First-principles data

Co<sub>2</sub>NiAl<sub>4</sub> in #123 by DFT (r2SCAN) → formation energy from the elements -0.48 eV per atom
Mg<sub>2</sub>GaO<sub>2</sub>(BO<sub>3</sub>) in #10 by DFT (r2SCAN) → formation energy from the elements -2.63 eV per atom
PbBiO<sub>2</sub>I in #63 by hybrid DFT (HSE06) → calculated lowest direct bandgap 3.28 eV
NdSbTe in #129, wavelength: 633, thickness: 10 by DFT (PBEsol) → metric chroma (C*) 9, solar absorptance α<sub>s</sub> (flat surface) 51 %, daylight transmission through a film of thickness 10 nm 38 %, spectral bandwidth of optical hyperbolicity 0.19 eV